Calculations on Ag substituting for Ni in L10 NiCu (P4/mmm) (1 in 16) with LDA (remark: doubtful: it includes the strain energy of another functional's geometry) yield a ΔE_sub of 0.58 eV.

Calculations on Mn substituting for Pd in MoSi2-type Ti2Pd (I4/mmm) (1 in 9) with HSE (remark: doubtful) yield a ΔE_sub of 2.69 eV.

Calculations on Pt substituting for Ta (site 1 of 3) in Ta5Si3 (Fmmm) (1 in 20) with SevenNet-l3i5 (machine-learned potential) yield a ΔE_sub of 0.57 eV.

With mBEEF, we obtain for substitutional cesium on the rubidium site (CsRb) in RbKPtTe₂ (Imm2, orthorhombic) (1 in 8) (remark: doubtful: it includes the strain energy of another functional's geometry) a ΔE_sub of 0.08 eV.

Calculations on substitutional boron on the platinum site (BPt) in cooperite (PtS) (1 in 16) with r²SCAN yield a ΔE_sub of 3.11 eV.

Calculations on substitutional arsenic on the oxygen site (AsO) (site 3 of 3) in ZrSi₂O₆ (C2/c, monoclinic) (1 in 24) with r²SCAN+rVV10 yield a ΔE_sub of 7.10 eV.

Calculations on substitutional aluminum on the silicon site (AlSi) (next to 3 Co and 6 Zr) in ZrCoSi (P2₁/m, monoclinic) (1 in 12) with r²SCAN yield a ΔE_sub of 1.47 eV.

With GGA-PBEsol, we obtain for substitutional niobium on the tantalum site (NbTa) in TaCo₃ (I4/mmm, tetragonal) (1 in 8) a ΔE_sub of 0.23 eV.

With GGA-PBEsol, we obtain for substitutional selenium on the phosphorus site (Se_P) in V₃P (Pm3̄n, cubic) (1 in 8) a ΔE_sub of 1.38 eV.

Calculations on substitutional sulfur on the fluorine site (SF) in PdNF (P1̄, triclinic) (1 in 12) with GGA-PBEsol yield a ΔE_sub of 1.62 eV.

Calculations on Ni substituting for Zn in Y4Au3Zn (P4/mmm) (1 in 4) with r²SCAN yield a ΔE_sub of 0.34 eV.

With HSE, we obtain for In substituting for Ge in BaNiGe (Pnma) (1 in 8) a ΔE_sub of 0.92 eV.

With r²SCAN+D3(BJ)-ATM, we obtain for substitutional gallium on the mercury site (GaHg) (site 1 of 3) in BeHg₅Te₆ (Cm, monoclinic) (1 in 15) a ΔE_sub of 0.22 eV.

Calculations on Sr substituting for La in La2BiS (R-3m) (1 in 14) with r²SCAN yield a ΔE_sub of 0.26 eV.

With r²SCAN, we obtain for substitutional silver on the copper site (AgCu) in LaYPdCu (F4̄3m, cubic) (1 in 8) a ΔE_sub of -0.21 eV.

Calculations on substitutional thallium on the lead site (TlPb) (site 4 of 4) in Pb₄Sn₂S₃Se₃ (P1, triclinic) (1 in 8) with GGA-PBEsol (remark: doubtful) yield a ΔE_sub of 0.50 eV.

With HSE, we obtain for substitutional indium on the mercury site (InHg) in ordered Cd₀.₇₅Hg₀.₂₅Te (Amm2, orthorhombic) (1 in 4) (remark: doubtful: it includes the strain energy of another functional's geometry) a ΔE_sub of 0.43 eV.

With GGA-PBEsol, we obtain for substitutional iron on the cobalt site (FeCo) in CoAuSn₂ (P3̄m1, trigonal) (1 in 9) a ΔE_sub of 0.55 eV.

Calculations on substitutional platinum on the nickel site (PtNi) in Sc₃NiZn₂ (C2/m, monoclinic) (1 in 4) with optB88-vdW (remark: doubtful: it includes the strain energy of another functional's geometry) yield a ΔE_sub of -1.74 eV.

Calculations on Ti substituting for Ca (next to 12 Au and 2 Ca) in Ca2Au3Bi (P6/mmm) (1 in 12) with PET-OMat-S (machine-learned potential) yield a ΔE_sub of 1.83 eV.

With r²SCAN, we obtain for substitutional strontium on the rhodium site (SrRh) in L12 TiRh₃ (1 in 24) a ΔE_sub of 3.65 eV.

With PBEsol+D3(BJ), we obtain for substitutional germanium on the oxygen site (GeO) (site 1 of 2) in orthorhombic LaGaO₃ (1 in 24) (remark: doubtful: it includes the strain energy of another functional's geometry) a ΔE_sub of 10.54 eV.

With PET-OMat-S (machine-learned potential), we obtain for substitutional tin on the zinc site (SnZn) in Cu₂ZnSiS₄ (Pmn2₁, orthorhombic) (1 in 4) a ΔE_sub of 1.51 eV.

With MS-B86bl, we obtain for substitutional germanium on the bismuth site (GeBi) in NaMnBi (P4/nmm, tetragonal) (1 in 8) (remark: doubtful: it includes the strain energy of another functional's geometry) a ΔE_sub of 0.69 eV.